DFT results

Within ωB97M-V//r²SCAN+rVV10, the reaction Ge2H6 → GeH2(GeH3)* + H* on a-HfO₂ with a surface OH coverage of 6.7 per nm² (in-plane cell area 1.19 nm²) (remark: not checked against measurements; one patch of a glass that a learned potential made; other bonds change too; the product is barely a minimum) is found to have a reaction energy to the adsorbed products, relative to the separated reactants of 0.74 eV.
Within transition-state theory on r²SCAN+rVV10, the reaction [C2H5S2]* + MoCl5 → Cl* + [C2H5S2]MoCl4* at a full inhibitor layer of 1,2-ethanedithiol (bound by ethanedithiol → C2H5S2* + ½ H2; 3.4 per nm²) on bare TiN(100) (1.78 nm² cell, gas at 10 Pa) (remark: not checked against measurements; its electronic state is in doubt; the adsorbed precursor is ionized, so this holds only at about one per cell; the reference layer relaxed to a lower form; with estimated vibrations) is found to have a log₁₀ of the Arrhenius prefactor for the surface reaction starting from the adsorbed state, in s⁻¹, at 400 °C of 10.8 and a common logarithm of the forward reaction rate coefficient (per second, from the adsorbed state) at 400 °C of 5.4.
Mo(CO)6 adsorbed on a full inhibitor layer of aniline (bound by aniline → C6H6N* + ½ H2; 2.7 per nm²), less one molecule per cell, on W (110), bare (1.48 nm² surface unit cell, gas-phase pressure of 10 Pa) was studied in transition-state theory on r²SCAN+rVV10 (remark: not checked against measurements; with estimated vibrations), where its common logarithm of the fraction of sites occupied by the intact molecule at equilibrium at 250 °C, disregarding reactions equals -9.3.
Within r²SCAN+rVV10, the reaction [C8H18O3P]* + Ru(tmm)(CO)3 → [C8H18O3P]Ru(tmm)(CO)2* + CO (Ru(tmm)(CO)3 = tricarbonyl(trimethylenemethane)ruthenium) at a full inhibitor layer of octylphosphonic acid (bound by OctPO3H2 + OH* → PC8H18O3* + H2O; 4.1 per nm²), less one molecule per cell, on a-SiO₂ with a surface OH coverage of 4.1 per nm² (in-plane cell area 1.45 nm²) (remark: an unconfirmed saddle; one patch of a glass that a learned potential made; the reference layer relaxed to a lower form; the slab has a lower form) is found to have a Bader charge on the reacting O atom in the transition state of -1.46 e, a Bader charge on the reacting Ru atom in the transition state of 0.86 e and a Bader charge on the reacting C atom in the transition state of 1.17 e.